DFT results

compound	space group	system	method	remark	result
surface reaction NH₃_ads → NH₂_ads + H_ads on IrAl(110), Al/Ir termination	-	-	r2SCAN+rVV10//rev-vdW-DF2	the same calculation in rev-vdW-DF2 missed its lab check	activation barrier from the adsorbed reactant 1.24 eV; energy of the transition state relative to the gas-phase reactant 0.13 eV
the gas-phase dissociation GeMe2(OH)2 → GeMe(OH)2 + CH3	-	-	B2GP-PLYP-D3(BJ)//ωB97X-D3(BJ)	not checked against measurements	bond dissociation energy at 0 K 3.39 eV
pristine W(110)	-	reaction WCl5 → WCl4* + Cl* at a full inhibitor layer of bis(dimethylamino)dimethylsilane (bound by SiMe2(NMe2)2 → SiC4H12N* + C2H6N*; 1.3 per nm²), simulation cell cross-section 1.48 nm²	rev-vdW-DF2//r2SCAN+rVV10	not checked against measurements	reaction energy (from the separated reactants to the adsorbed products) -3.39 eV
amorphous WO₃ surface bearing 4.1 OH groups per square nanometer, a model of the native oxide on W metal	-	reaction [C4H12NSi]H* + Hf(NMe2)4 → [C4H12NSi]Hf(NMe2)3* + HNMe2 (Hf(NMe2)4 = tetrakis(dimethylamido)hafnium) at a full inhibitor layer of bis(dimethylamino)dimethylsilane (bound by SiMe2(NMe2)2 + 2 H* → SiC4H13N* + C2H7N; 2.0 per nm²), 1.46 nm² slab cell, gas phase at 10 Pa	transition-state theory on rev-vdW-DF2//r2SCAN+rVV10	not checked against measurements; a structure isn't fully relaxed; from a constrained structure, not a true saddle; one patch of a glass that a learned potential made; other bonds change too; the reference layer relaxed to a lower form; with estimated vibrations	log10 of the net rate per site in s⁻¹, ignoring competing reactions (150 °C) -17.3; log10 of the net rate per site in s⁻¹, ignoring competing reactions (250 °C) -15.0; log10 of the net rate per site in s⁻¹, ignoring competing reactions (350 °C) -13.5
single N atom adsorbed on Ti(0001)	-	-	transition-state theory on RPBE with PBEsol's prefactor	the same calculation in r2SCAN+rVV10 missed its lab check on barriers	rate per path of hopping in the easiest direction (25 °C) 500 s⁻¹; rate per path of hopping in the easiest direction (100 °C) 57000 s⁻¹; rate per path of hopping in the easiest direction (250 °C) 1.3e+07 s⁻¹; rate per path of hopping in the easiest direction (400 °C) 2.7e+08 s⁻¹
surface-bound Zn(C₂H₅)(hfacac) on Ru(0001)	-	hfac: hexafluoroacetylacetonate	rev-vdW-DF2	this method missed its lab check	adsorption energy (negative if bound) -2.95 eV; formation energy (against Zn(s), CH4(g), H2O(g), HF(g) and H2(g)) 8.32 eV
polar Pca21 HfO₂ containing 12.5 Y atoms per 100 cation sites and 3.12 compensating vacancies per 100 O sites (dopants successively filling adjacent cation sheets normal to [001])	-	cell and ions relaxed to zero stress, Hf₂₈Y₄O₆₂ cell, single-domain state, 1 along the long axis, 3 along P measured from the fluorite phase	DFT-HSE06	not checked against measurements; a more distorted form of the stress-free polar phase is lower	piezoelectric constant d33 -1.3 pm/V; piezoelectric constant d31 -2.8 pm/V; piezoelectric constant d32 -1.2 pm/V; piezoelectric constant d15 -1.3 pm/V; piezoelectric constant d24 5.8 pm/V; piezoelectric constant d33,f of a clamped film (along c) -2.46 pm/V
amorphous InGaZnO4 of low density (4.75 g/cm³)	-	H atom (of a hydroxyl; nearest O at 0.970 and 2.47 Å; its O has Ga at 2.07 Å (which has 5 O), Zn at 2.15 Å (4 O), In at 2.46 Å (5 O)) at interstitial H (charge -1; as a hydroxyl; nearest metals Ga at 2.4 Å, Zn at 2.6 Å, In at 2.8 Å, Zn at 3.3 Å and Zn at 3.4 Å)	HSE06 on r2SCAN geometries	such values missed their lab check, which had only other elements; a learned potential made the glass; metals trap two of the electrons, and in HSE06 such forms are almost never as stable as charge +1; includes a lasting rearrangement of the glass	quadrupole coupling C_Q of ²H 0.293 MHz; field-gradient asymmetry η 0.03
perovskite-type SrTiO₃ in which zirconium replaces 1 of the titanium atoms in 4 formula units	-	epitaxial (001) film, -1% misfit strain, single-domain P1 phase, pseudocubic frame with a ≤ b, at 0 K and constant strain	DFT-PBEsol	the same calculation in r2SCAN+rVV10 missed its lab check; a very soft mode makes the permittivity uncertain normal to the film; for one orientation of the dopants; the cell is polar, so this may be a frozen ferroelectric's response; its symmetry isn't settled; omits the quantum motion that keeps real SrTiO3 non-polar	lowest principal static permittivity 49.8; middle principal static permittivity 195; highest principal static permittivity 237
short-circuited RuAl(110)/wurtzite GaN(0001)/RuAl(110) capacitor	-	monodomain ferroelectric 8 cation layers thick, CsCl-type RuAl constrained to its in-plane lattice, abrupt interfaces	PBEsol with a finer k-mesh on r2SCAN+rVV10 geometries	the same calculation in r2SCAN+rVV10 missed its lab check; the electrode is strained by up to 7.6%; includes any change in the interface's bonding	change in the electron barrier on polarization switching (pointing away from the electrode minus toward it) -0.35 eV
gas-phase dissociative electron attachment e⁻ + InCpMe → InCp + CH3⁻	-	-	B2GP-PLYP-D3(BJ)//ωB97X-D3(BJ)	not checked against measurements	thermochemical threshold energy at 0 K 0.13 eV
monoclinic HfO2	P21/c	F on O's site next to N on O's site, charge +1, spin 1/2, on the O site with 3 Hf at a mean 2.08 Å and the O site with 3 Hf at a mean 2.08 Å, about C1 symmetry	DFT-HSE06	this charge is never the stable one	net spin on all the F atoms 0.01 electrons; net spin on all the Hf atoms 0.00 electrons; net spin on all the N atoms 0.85 electrons; net spin on all the O atoms 0.14 electrons
amorphous multicomponent oxide with In, Ga and Zn cations in a mole ratio of 3:2:1	-	In atom (neighbours O at 2.08, 2.15, 2.15, 2.27 and 2.55 Å; nearest metal Zn at 3.13 Å; 2.15 Å from the defect) with the most spin in its sphere at an O vacancy (charge +1; the missing O was bonded to 2 In and 2 Ga; nearest metals In at 2.1 Å, Ga at 2.3 Å, In at 2.3 Å, Ga at 2.4 Å and In at 3.0 Å)	LAK on r2SCAN geometries	not checked against measurements; a learned potential made the glass; it may ionize in a larger cell; the isotropic part lacks core polarization; this form is never the stable one in HSE06	isotropic ¹¹⁵In hyperfine coupling 3680 MHz; principal ¹¹⁵In hyperfine value (smallest in size) 3616 MHz; principal ¹¹⁵In hyperfine value (middle in size) 3619 MHz; principal ¹¹⁵In hyperfine value (largest in size) 3806 MHz
4H-SiC	P6₃mc, No. 186	Sn incorporated on the C sublattice (Sn_C), 4H structure, h site of the C sublattice, defect charge +2, 1 × 10^20 defects per cm³, scattering by free carriers omitted, mean over directions	r2SCAN + T-matrix and Boltzmann transport	this method missed its lab check on dopants that give free carriers; the defect's scattering is probably a little low; rough, as its electronic state depends on the k-points	lattice thermal conductivity at 300 K (with only the defect's force-constant change) 137 W/(m K)
β phase of the clean GaAs(001)-c(4×4) surface	-	neutral P atom on As's site, periodic surface cell, 1.28 nm²	RPBE//r2SCAN+rVV10	r2SCAN+rVV10 missed its lab check	segregation energy from the eighth atomic layer to the top atomic layer (negative if favourable) 0.42 eV; segregation energy from the eighth atomic layer to the second atomic layer (a fourfold site next to two anions) (negative if favourable) 0.11 eV; segregation energy from the eighth atomic layer to the second atomic layer (a threefold site next to one anion) (negative if favourable) 0.26 eV; segregation energy from the eighth atomic layer to the fourth atomic layer (negative if favourable) -0.09 eV; segregation energy from the eighth atomic layer to the sixth atomic layer (negative if favourable) 0.01 eV
yttrium-doped wurtzite AlN (16.7% of cation sites)	-	single-domain (0001) epitaxial film, -2% biaxial strain, alloy modeled by one Al₄₀Y₈N₄₈ SQS	r2SCAN+rVV10	-	clamped-ion piezoelectric constant e33 -0.61 C/m²; internal-strain part of the piezoelectric constant e33 1.98 C/m²; clamped-ion elastic constant C33 438 GPa